DFT results

Within LAK with a full core hole on r²SCAN geometries, an O atom (neighbours Zn at 1.81 Å (which has 3 O), Ga at 1.84 Å (4 O), In at 2.07 Å (4 O); 2.31 Å from the defect) at an O vacancy (charge +2; the missing O was bonded to 2 In and 2 Zn; nearest metals In at 2.4 Å, Zn at 2.4 Å, Zn at 2.5 Å, In at 2.7 Å and Ga at 3.4 Å) in amorphous InGaZnO4 of low density (5.24 g/cm³) (remark: such values missed their lab check; a learned potential made the glass) is found to have an O K-edge XANES onset shift (same atom, with defect minus without) of 0.13 eV and an O K-edge XANES centroid shift (same atom, with defect minus without) of -0.11 eV.